First-principles data

* Al2GaAs2Sb (Imm2), +3.6% biaxial strain in the (010) plane, other dimensions held: LDA E(ε) − E(0) 28.93 meV per atom, ⟨σ∥⟩ (tension positive) 5.104 GPa
* SiSn (R-3m), +0.5% uniaxial strain along [0001]: GFN1-xTB (tight binding) E(ε) − E(0) 0.197 meV per atom, stress along the uniaxial loading direction (positive for tension) 0.427 GPa
* zinc-blende GaSb (F-43m), +2.4% biaxial strain in the (111) plane, other dimensions held: r²SCAN+rVV10 E(ε) − E(0) 13.17 meV per atom, ⟨σ∥⟩ (tension positive) 2.890 GPa
* MgTe (F-43m), +0.8% biaxial strain in the (001) plane: MACE-MPA-0+D3(BJ) (machine-learned potential) E(ε) − E(0) 0.415 meV per atom, ⟨σ∥⟩ (tension positive) 0.246 GPa
* Zr3S2Se4 (P-3m1), -1% biaxial strain in the (0001) plane: LDA E(ε) − E(0) 1.815 meV per atom, ⟨σ∥⟩ (tension positive) -1.167 GPa
* Hf2ZrCaO7 (C2), +1% biaxial strain in the (001) plane: r²SCAN+rVV10 E(ε) − E(0) 1.763 meV per atom, ⟨σ∥⟩ (tension positive) 1.846 GPa
* cinnabar-type HgO, +1.5% biaxial strain in the (11-20) plane: BLYP+D3 E(ε) − E(0) 2.738 meV per atom, ⟨σ∥⟩ (tension positive) 1.709 GPa
* rhombohedral MoS2, +3% uniaxial strain along [11-20]: r²SCAN+D3(BJ) E(ε) − E(0) 9.664 meV per atom, stress along the uniaxial loading direction (positive for tension) 5.753 GPa
* Zn3CdSe3Te (Cm), +3% uniaxial strain along [001]: Stillinger-Weber (force field) E(ε) − E(0) 5.850 meV per atom, stress along the uniaxial loading direction (positive for tension) 2.451 GPa
* NiCoO2 (R-3m), +3.6% biaxial strain in the (0001) plane: rigid-ion Morse (force field) E(ε) − E(0) 14.55 meV per atom, ⟨σ∥⟩ (tension positive) 4.505 GPa
* FeSeS (Pmn21), +1.5% shear strain between [010] and [001]: SOGGA E(ε) − E(0) 1.499 meV per atom, tangential stress 2.252 GPa
* zinc-blende CdSe, +3% biaxial strain in the (111) plane: bond-order (force field) E(ε) − E(0) 13.63 meV per atom, ⟨σ∥⟩ (tension positive) 2.592 GPa
* Al4InPAs4 (R3m), +3% biaxial strain in the (0001) plane, other dimensions held: GFN1-xTB (tight binding) E(ε) − E(0) 16.99 meV per atom, ⟨σ∥⟩ (tension positive) 3.765 GPa
* WC-type NbN (P-6m2), +3% shear strain between [11-20] and [1-100]: SevenNet-l3i5 (machine-learned potential) E(ε) − E(0) 4.517 meV per atom, tangential stress 4.342 GPa
* tetragonal SrHfO3 (I4/mcm), -1.5% biaxial strain in the (110) plane: r2SCAN E(ε) − E(0) 7.975 meV per atom, ⟨σ∥⟩ (tension positive) -6.392 GPa
* CdCN2 (R-3m), +1.6% biaxial strain in the (11-20) plane: TM E(ε) − E(0) 3.620 meV per atom, ⟨σ∥⟩ (tension positive) 2.873 GPa
* ZnMgTe2 (I-42d), +1% biaxial strain in the (110) plane, other dimensions held: SG4 E(ε) − E(0) 1.680 meV per atom, ⟨σ∥⟩ (tension positive) 0.932 GPa
* Lu2O2Te (P-3m1), +0.5% biaxial strain in the (10-10) plane: PBEsol E(ε) − E(0) 0.577 meV per atom, ⟨σ∥⟩ (tension positive) 1.055 GPa
* AlBN2 (Pmc21), +1% biaxial strain in the (001) plane, other dimensions held: PBEsol E(ε) − E(0) 3.094 meV per atom, ⟨σ∥⟩ (tension positive) 6.182 GPa
* VNbMgO2F8 (Cm), +2.4% uniaxial strain along [100]: rVV10 E(ε) − E(0) 1.117 meV per atom, stress along the uniaxial loading direction (positive for tension) 0.989 GPa
* BiLu2AsO8 (C2), +2.4% biaxial strain in the (001) plane, other dimensions held: r2SCAN E(ε) − E(0) 13.87 meV per atom, ⟨σ∥⟩ (tension positive) 7.192 GPa
* SrRhGa (P4/nmm), +1.5% biaxial strain in the (001) plane, other dimensions held: MACE-MPA-0 (machine-learned potential) E(ε) − E(0) 3.344 meV per atom, ⟨σ∥⟩ (tension positive) 1.393 GPa
* MoGeO2 (C2/m), -2% biaxial strain in the (010) plane: PBEsol (remark: doubtful) E(ε) − E(0) 8.940 meV per atom
* Cu3Ni3Sn2 (Fmmm), -1.5% biaxial strain in the (100) plane: PET-OMat-S (machine-learned potential) E(ε) − E(0) 2.194 meV per atom, ⟨σ∥⟩ (tension positive) -1.879 GPa
* SrMg2N2 (P-3m1), -1.5% uniaxial strain along [1-100]: r2SCAN E(ε) − E(0) 1.904 meV per atom, stress along the uniaxial loading direction (positive for tension) -2.722 GPa
* Ge2SSe3 (Cm), -3.6% biaxial strain in the (001) plane, other dimensions held: rVV10 E(ε) − E(0) 15.91 meV per atom, ⟨σ∥⟩ (tension positive) -2.698 GPa
* ZnInScSe3 (Cmcm), -1% biaxial strain in the (010) plane: r2SCAN E(ε) − E(0) 1.390 meV per atom, ⟨σ∥⟩ (tension positive) -0.903 GPa
* Cr3Si (Pm-3n), -3% biaxial strain in the (111) plane: r2SCAN (remark: doubtful) E(ε) − E(0) 35.73 meV per atom
* CsClF6 (R-3), -0.8% biaxial strain in the (0001) plane: SevenNet-l3i5 (machine-learned potential) E(ε) − E(0) 0.129 meV per atom, ⟨σ∥⟩ (tension positive) -0.138 GPa
* NiPt7 (Fm-3m), +2% biaxial strain in the (001) plane: MEAM (force field) E(ε) − E(0) 8.083 meV per atom, ⟨σ∥⟩ (tension positive) 4.200 GPa
* GaYN2 (P-4m2), +0.5% uniaxial strain along [100]: PBEsol E(ε) − E(0) 0.120 meV per atom, stress along the uniaxial loading direction (positive for tension) 0.681 GPa
* PbSr3Se4 (P4/mmm), +1% biaxial strain in the (001) plane, other dimensions held: SevenNet-0+D3(BJ) (machine-learned potential) E(ε) − E(0) 2.091 meV per atom, ⟨σ∥⟩ (tension positive) 1.088 GPa